Simulation summary

ωB97X-D3(BJ) run on the gas-phase ligand exchange MoI4 + Al(CH3)3 → Mo(CH3)I3 + Al(CH3)2I finished: ΔS of reaction at 1 bar and 298 K = 23.0 J/(mol K), vibrational zero-point term in ΔrH = 1.4 kJ/mol
optB88-vdW//rev-vdW-DF2 run on SiCl3/Ru(0001) (remark: the same calculation in rev-vdW-DF2 missed its lab check) finished: formation energy referenced to gas-phase HCl, SiH4 and H2 = -4.48 eV
RPBE on rescaled r2SCAN geometries run on cubic N1 Ti1 (space group Fm-3m, No. 225), freestanding NW (wire axis ∥ [100], D = 1.19 nm), periodic Ti25N25 cell of 50 atoms, current parallel to the wire, at 300 K (remark: not checked against measurements) finished: G_ball = 16.6 G₀, Sharvin conductance per unit cross section GSh/A = 1.13 ×10¹⁵ S/m², ballistic conductance per unit area relative to bulk = 1.03, fraction of bulk conductivity at the same constant scattering time = 0.862
r2SCAN + Boltzmann transport with a constant mean free path run on orthorhombic Lu1 Pt1 (space group Pnma, No. 62), structure optimized with r2SCAN, axes chosen so that a > c > b (remark: this method missed its lab check; a component's sign depends on the scattering that is assumed; the bands' parts of the mean Hall coefficient nearly cancel, so unequal scattering could change even its sign) finished: ordinary Hall coefficient R0 at 295 K in a weak field parallel to a (negative for electron-like carriers) = -1.08 ×10⁻¹⁰ m³/C, ordinary low-field Hall coefficient RH for B ∥ b at 295 K (negative for electrons) = 0.222 ×10⁻¹⁰ m³/C, ordinary weak-field Hall coefficient at 295 K with the field along the c axis (negative for electron-like carriers) = 1.19 ×10⁻¹⁰ m³/C, orientation-averaged normal Hall coefficient at 295 K (low field, negative for n-type conduction) = 0.110 ×10⁻¹⁰ m³/C
RPBE on rescaled r2SCAN geometries run on MoSi2 (space group I4/mmm), free-standing 0.78 nm thick (001) film, 6 atomic layers, both faces Si-terminated and cut 1.29 Å above the next Mo layer, with 9.7 H atoms/nm² adsorbed in an ordered layer on the top face (remark: this method missed its lab check on elements' work functions) finished: electron work function W, mean of the top and bottom sides = 4.52 eV
ωB97M-V//ωB97X-D3(BJ) run on gas-phase dissociation Zn(OMe)2 → Zn(OMe) + OCH3 (remark: not checked against measurements) finished: D_0 = 3.48 eV
LDA run on Ca-substituted polar orthorhombic ZrO2 with Ca on 3.12% of cation sites and 1.56% of the O sites vacant to compensate it, (111) film biaxially strained by +3%, one Zr31CaO63 SQS, P reversal in 32 f.u., lowest path found, path unconstrained (remark: not checked against measurements) finished: transition-state energy for polarization switching, relative to the initial polar state = 12.7 meV per formula unit
PBEsol (partly with r2SCAN force constants) + T-matrix and Boltzmann transport run on 3C-SiC (space group F-43m), Pb on Si's site, neutral (remark: the same calculation in r2SCAN missed its lab check; rough, as it's largely extrapolated to long waves; from a small supercell, whose images affect the defect strongly) finished: κ_lat(300 K) at a defect concentration of 1×10²¹ cm⁻³ = 43.0 W/(m·K)